Calculated properties

r²SCAN+rVV10 predicts that Cs<sub>5</sub>SbS<sub>4</sub>Br<sub>2</sub> in Amm2 has an E(VB) − E(VB−1) of 0.00 eV.
r2SCAN predicts that KTP-type KSnO(PO<sub>4</sub>) has an E(VB) − E(VB−1) of 0.00 eV.
r²SCAN+rVV10 predicts that C<sub>13</sub>H<sub>14</sub>FNO<sub>6</sub> in P-1 has an E(VB) − E(VB−1) of 0.13 eV.
r²SCAN+rVV10 gives KSr<sub>2</sub>SbBr<sub>8</sub> in P2/m an E(VB) − E(VB−1) of 0.43 eV.
r²SCAN+rVV10 predicts that C<sub>26</sub>H<sub>34</sub>N<sub>2</sub>O<sub>4</sub>S<sub>4</sub> in P-1 has an E(VB) − E(VB−1) of 0.40 eV.
r²SCAN+rVV10 predicts that Pa<sub>2</sub>O<sub>3</sub>Br<sub>4</sub> in C2/m has an E(VB) − E(VB−1) of 0.33 eV.
r2SCAN predicts that YBi<sub>2</sub>O<sub>4</sub>Br in P4/mmm has an E(VB) − E(VB−1) of 0.70 eV.
r2SCAN predicts that AgZrO(PO4) in C2/c has an E(VB) − E(VB−1) of 0.00 eV.
r²SCAN+rVV10 predicts that Rb<sub>4</sub>GaCl<sub>5</sub> in I4 has an E(VB) − E(VB−1) of 1.48 eV.
r2SCAN gives Ca<sub>2</sub>NH in Fd-3m an E(VB) − E(VB−1) of 0.00 eV.
r2SCAN gives SmTbS<sub>3</sub> in Pnma an E(VB) − E(VB−1) of 0.00 eV.
r2SCAN predicts that CaGeO<sub>2</sub>(OH)<sub>2</sub> in Cc has an E(VB) − E(VB−1) of 0.16 eV.
r²SCAN+rVV10 gives Cs<sub>3</sub>TbBi<sub>2</sub>Te<sub>6</sub> in C2/m an E(VB) − E(VB−1) of 0.01 eV.
r2SCAN gives GeO<sub>2</sub> in I4<sub>1</sub>/amd an E(VB) − E(VB−1) of 0.00 eV.
r²SCAN+rVV10 gives Na<sub>3</sub>LiTh<sub>2</sub>Te<sub>6</sub> in C2/m an E(VB) − E(VB−1) of 0.00 eV.
r²SCAN+rVV10 predicts that C10H17NO in P-1 has an E(VB) − E(VB−1) of 0.03 eV.
r2SCAN gives Ba3ZnPtO6 in R-3c an E(VB) − E(VB−1) of 0.00 eV.
r2SCAN predicts that BaSrMgSi<sub>2</sub>O<sub>7</sub> in P2<sub>1</sub> has an E(VB) − E(VB−1) of 0.00 eV.
r²SCAN+rVV10 gives InTaCl<sub>6</sub> in R-3m an E(VB) − E(VB−1) of 0.63 eV.
r²SCAN+rVV10 gives RbK₂GaAs₂ (rubidium potassium gallium arsenide) in #72 an E(VB) − E(VB−1) of 0.03 eV.
r²SCAN+rVV10 gives CsNaGa2Cl8 in R-3 an E(VB) − E(VB−1) of 0.00 eV.
r²SCAN+rVV10 gives NaAg3ZrTe4 in P-43m an E(VB) − E(VB−1) of 0.00 eV.
r²SCAN+rVV10 predicts that SrCu<sub>2</sub>GeSe<sub>4</sub> in Pmn2<sub>1</sub> has an E(VB) − E(VB−1) of 0.17 eV.
r²SCAN+rVV10 gives RbScIn2Cl6 in R-3 an E(VB) − E(VB−1) of 0.11 eV.
r2SCAN gives NdGeBO<sub>5</sub> in P2<sub>1</sub>/c an E(VB) − E(VB−1) of 0.00 eV.
r²SCAN+rVV10 gives KTlSe in P2<sub>1</sub>/m an E(VB) − E(VB−1) of 0.82 eV.
r²SCAN+rVV10 predicts that Cs<sub>2</sub>CaMgBi<sub>2</sub> in P-4m2 has an E(VB) − E(VB−1) of 0.00 eV.
r2SCAN predicts that LiNd2HO3 in Immm has an E(VB) − E(VB−1) of 1.33 eV.
r²SCAN+rVV10 predicts that C<sub>10</sub>H<sub>13</sub>NO<sub>3</sub> in P-1 has an E(VB) − E(VB−1) of 0.01 eV.
r2SCAN predicts that Tl3CeF7 in Cm has an E(VB) − E(VB−1) of 0.03 eV.
r²SCAN+rVV10 predicts that TiP<sub>2</sub>S<sub>8</sub> in P-4n2 has an E(VB) − E(VB−1) of 0.00 eV.
r²SCAN+rVV10 gives PbErInCl<sub>6</sub> in P-31c an E(VB) − E(VB−1) of 0.00 eV.